Simulation summary

Crystal, Symmetry, Case, Theory, Remark, Result
Zr2TiNb3N6, P3m1, "neutral Ti-on-Nb antisite (site 2 of 3), 48-atom cell", optB86b-vdW, -, density of states within about 0.4 eV of the Fermi level 0.384 states/eV per atom
monoclinic CaAg3Ga3, P2_1/m, "(010) surface, 8.7 Å thick", r2SCAN+D4, -, surface energy 0.96 J/m2
VNi2Te3, P21/m, "sheet, 2 layers", r2SCAN+D3(BJ), -, mean distance to the nearest neighbour 2.489 Å; height between the outermost atoms 10.52 Å; mean spacing of the layers 6.800 Å
orthorhombic HPN2, P2_12_12_1, "neutral N vacancy (3-fold site), 32 atoms per supercell, pure elements as reference", BLYP, doubtful: it includes the strain energy of another functional's geometry, defect formation energy 2.52 eV
Tl2ReCl6, Fm-3m, "Br substituting for Cl, 1 in 24", r2SCAN, not the ground state, lattice constant a 9.922 Å; mean distance from the doped site to its nearest neighbour 2.511 Å; change in volume per atom 0.731 %
V, Im-3m, "Co substituting for V, 1 in 32", BEEF-vdW, -, density of states within about 0.4 eV of the Fermi level 1.574 states/eV per atom
LaAg5Zn7, C2, "(100) surface, 4.6 Å film", PBEsol, -, mean distance to the nearest neighbour 2.622 Å; distance between the film's outermost nuclei 4.317 Å; shortest distance between two atoms 2.557 Å
orthorhombic BaNi2Ga2, Cmcm, "neutral B at an interstitial site, supercell size: 30 atoms", BEEF-vdW, -, density of states within about 0.4 eV of the Fermi level 0.604 states/eV per atom